DFT results

ordered Cd0.25Zn0.75O [P-43m, cubic] / DFT-r2SCAN / cell volume per atom: 12.8 Å3/atom
GdIr2Ga2 [I4/mmm], +2% uniaxial strain along [001] / PBEsol+SOC / calculated VBM–CBM gap: 0.00 eV